Formula; Case; Method; Remark; Mean N–cation coordination number; Average bond length d_avg at the N site [Å]; avg. N partial charge (Bader) [e]; Shortest distance from O vacancy to N [Å]; Minimum distance between nitrogen atoms [Å]; avg. bond-vector change (far from dopants) [Å]
freestanding corundum-type Al₂O₃ (α phase, R-3c) nanosheet with (0001) faces and a thickness of 7 cation layers; indexed on a 4.8 × 4.8 × 13.0 Å cell, 2×2 cell, bare, doped with 2 N for O and 1 O vacancy per 78 Å² cell, dopants in the second cation layer; r2SCAN+rVV10; "not checked against measurements; includes a move of the O vacancy to the surface"; 5; 1.970; -2.38; 2.36; 2.64; 0.00